DFT results

C3 Si1 Ta3 V1 [R3m] by MACE-MPA-0 (machine-learned potential) -> formation energy -0.5 eV per atom
Au2 Ba1 H2 S2 Sr1 [P4mm], using the BaSrAu2S2F2 cell parameters by HSE06 -> computed smallest direct gap 1.463 eV
Ni7Cu2 [P-31m] by HSE06 (remark: doubtful: the cell isn't fully relaxed) -> volume 12 Å³ per atom
Co1 Mg2 Sc2 [I4/mmm] by PBEsol -> lowest optical phonon at the zone centre (negative if imaginary) 113.4 cm⁻¹
CuAu-ordered InGaP2 [P-4m2], -2.4% biaxial strain in the (001) plane by GW (G0W0@PBEsol) -> computed smallest direct gap 1.702 eV; vs observed: unstrained Ga0.5In0.5P (alloy, F-43m): band gap = 1.9 eV (298 K, direct, random alloy (disordered Ga/In))
Au1 Ba2 Co1 N1 [P4/mmm] by LDA (remark: doubtful: it includes the strain energy of another functional's geometry) -> formation energy -0.6 eV per atom
Zr2Al2C3 [C2/m] by r²SCAN -> density of states within about 0.2 eV of the Fermi level 0.295 states/eV per atom
N1 Ni6 [P-31m] by r²SCAN -> density of states within about 0.2 eV of the Fermi level 0.922 states/eV per atom
BaCaZn2Bi4 [Imma] by PBEsol -> computed band gap 0.0 eV
C3H5NTe2 [P-1] by DD-r2SCANH -> computed smallest direct gap 3.618 eV
Li2MgCl4 [Cmmm] by HSE06 -> volume 20 Å³ per atom
rock-salt ZnPo by RPA@r2SCAN -> formation energy -0.2 eV per atom
Ag1 Al4 Ba2 Pd3 [P-4m2] by PET-OMAD-S (machine-learned potential) -> bulk modulus 71 GPa
Al1 Ti1 Zn1 [P63/mmc], +2% [1-100] uniaxial strain by MS1 (remark: doubtful) -> density of states within about 0.2 eV of the Fermi level 0.479 states/eV per atom
Bi1 Sb3 Y4 [Cmmm] by PBEsol -> formation energy -1.2 eV per atom
Hf2 Sn1 [I4/mmm], biaxially strained by +1.5% in the (001) plane by WC -> mean Fermi velocity 3.351 10⁵ m/s